First-principles data

Within DFT-HSE06, the Zn–vacancy complex (ZnGa–VO) in InGaZnO₄ (P2/m) (Ga and Zn ordered in rows, charge 0, spin 1/2, on the O site with 2 Ga and 2 Zn at a mean 1.99 Å, about Cs symmetry, nucleus: In with 6 O at 2.16 to 2.21 Å, 4.86 Å from the atom with the most spin, mean of 2 alike) (remark: this charge is never the stable one; the isotropic part lacks core polarization) is found to have an isotropic hyperfine coupling constant a_iso for ¹¹⁵In of 54.9 MHz and an axial component of the ¹¹⁵In hyperfine tensor, (A∥ − a_iso)/2 of 0.84 MHz.

Within DFT-HSE06, a N interstitial defect (Nᵢ) in c-In₂O₃ (charge +2, spin 1/2, about C1 symmetry, nucleus: In with 5 O at 2.08 to 2.20 Å, 3.49 Å from the atom with the most spin) (remark: the isotropic part lacks core polarization) is found to have an isotropic hyperfine coupling constant a_iso for ¹¹⁵In of 8.91 MHz and an axial component of the ¹¹⁵In hyperfine tensor, (A∥ − a_iso)/2 of 1.60 MHz.

Within r2SCAN on HSE06 geometries, As on In's site in zinc-blende InP (F-43m) (charge +1, spin 1/2, about Td symmetry, nucleus: In with 4 P at 2.55 to 2.56 Å, 4.93 Å from the atom with the most spin, mean of 6 alike) (remark: the isotropic part lacks core polarization; in a test radical the isotropic part was over 25% off the all-electron value) is found to have an isotropic hyperfine coupling constant a_iso for ¹¹⁵In of 4.29 MHz and an axial component of the ¹¹⁵In hyperfine tensor, (A∥ − a_iso)/2 of 0.12 MHz.